At the HSE level, PdAg$_4$Zn$_4$ [I4/mmm] shows a density of states within about 0.2 eV of the Fermi energy of 0.268 states/eV per atom.
According to r2SCAN+SOC, Zr$_2$TiPt$_4$Si$_4$ [Immm] has a density of states within about 0.4 eV of the Fermi energy of 0.341 states/eV per atom.
According to LDA, K4Ta3NbO12 [Im-3m] has an average electron effective mass of 0.38 m_e.
When CrCl2 (distorted rutile, Pnnm) is measured, the ordered moment is 3.86 μB (for Cr). According to r²SCAN, CrCl$_2$ [Cmc2$_1$] (remark: not the ground state) has a largest atomic spin magnetic moment of 3.498 μB.